Simulation summary

mBEEF gives Ni2AgCuAl6 (P3m1) a computed E_g of 0.00 eV.

DFT-LDA gives Ba₂AgO₄(001) (#139) (12.9-Å-thick slab) an electron work function of 3.39 eV.

DFT (PBEsol) gives the (010) surface of MnCo2 (Cmcm) (19.0 Å film) an E_surf of 3.45 J m⁻².

HSEsol gives AlSiP₃(100) (#62) (5.9-Å-thick slab) (remark: doubtful: it includes the strain energy of another functional's geometry) an E_surf of 0.63 J m⁻².

BEEF-vdW predicts that ordered CoGe₀.₂Si₀.₈(110) (#83) (9.1-Å-thick slab) has a computed E_g of 0.00 eV.

r2SCAN meta-GGA gives Hf₅Ga (#65) a density of electronic states g(E) within roughly 0.2 eV on either side of the Fermi level of 0.969 states/eV per atom.

In the lab, SnS2 (P-3m1) shows a formation enthalpy of -40 kcal/mol (298 K). PET-MAD-S 1.6 (machine-learned potential) predicts that SnS2 (Fd-3m) has a formation enthalpy of -0.52 eV atom⁻¹.

EV93 predicts that RbCl₂F(110) (#123) (14.0-Å-thick slab) has an ionization energy of 5.93 eV.

r²SCAN+SOC predicts that Cu replacing Zn (Cu_Zn) (site 3 of 4) in ordered Hg₀.₃₇₅Zn₀.₆₂₅Te (#8) (1 out of 10) (remark: doubtful: it includes the strain energy of another functional's geometry) has a substitutional energy of 1.02 eV.

DFT (PBEsol) gives a neutral Rh interstitial in Sr3Rh2Cu (R-3c) (24-atom cell, from the pure elements) a ΔE_f of 0.77 eV.

DFT (PBEsol) predicts that Ga substituting for Ge (site 5 of 5) in GeC (P3m1) (1 in 15) has a substitutional energy of 1.10 eV.

AM05 gives Mg₃Se₂S (#6) an electron band mass of 0.22 m₀.

DFT-LDA predicts that a neutral O vacancy defect (Vac_O) (site 4 of 4) in SrGa₄O₇ (#31) (pure-element reservoirs, 48-atom supercell) (remark: doubtful: it includes the strain energy of another functional's geometry) has a ΔE_f of 4.84 eV.

HSE06 hybrid DFT gives the neutral Ca self-interstitial (Caᵢ) in Ca₂Rh₃AlSi₄ (#115) (simulation box of 30 atoms) a density of electronic states g(E) within roughly 0.4 eV on either side of the Fermi level of 0.337 states/eV per atom.

BLYP predicts that Si replacing O (Si_O) (6-fold site) in orthorhombic KNbO₃ (1 out of 18) (remark: doubtful: differences from other cells or methods may come from unequal k-meshes, smearings or other settings) has a max. atomic spin moment m_s of 1.096 μ_B.

r²SCAN+D3(BJ) predicts that Sn substituting for Ta in monoclinic LaTaO4 (P21/c) (1 in 4) has a net spin magnetization integrated over the cell of 1 μ_B and a max. atomic spin moment m_s of 0.190 μ_B.